First-principles data

AuRhCeSi (Cmcm, #63) by r²SCAN → formation energy -1.02 eV/atom
LiVO₄H₂ (C2, #5) by r2SCAN+rVV10 → bulk modulus 31 GPa
Sn₄Co₃Sc₉ (Pm-3m, #221), neutral V_{Sc} by r²SCAN → change of the net moment by a vacancy -3.53 μB
Zr3H5 (C2/m), (001) surface by r²SCAN → surface energy 1.39 J/m2
AlAsO₄ (R-3, #148) by r2SCAN+rVV10 → magnetic moment 0.00 μB/atom
SiN (Pnnm, #58) by r²SCAN → electronic permittivity by r2SCAN 4.83
Ba7(BO3)3(PO4)Te (P63mc) by r²SCAN → volume 17.0 Å³/atom
Li₃GeTeSe₂ (P2₁/c, #14) by r2SCAN+rVV10 → volume 23.2 Å³/atom
Ag₃Cs₃Sb₂ (R-3m, #166) by HSE06 → calculated least direct gap 1.97 eV
Al₄TiSc (F-43m, #216), (111) face by r²SCAN → surface energy 1.37 J/m2
BeNaN (I4₁/acd, #142) by r²SCAN → magnetic moment 0.00 μB/atom
Zn₄HgSeS₄ (I-4, #82) by r2SCAN+rVV10 → volume 21.0 Å³/atom
W₆La₄O₂₃F (Pc, #7) by HSE06 → formation energy -2.69 eV/atom
Ta3NbN4 (P-6m2) by r²SCAN → volume 10.8 Å³/atom
IrRuFeGe (P4/nmm, #129), (112) face by r²SCAN → work function 4.85 eV
MnB₄ (Pnnm, #58) by r²SCAN → shear modulus 263 GPa, Young's modulus 602 GPa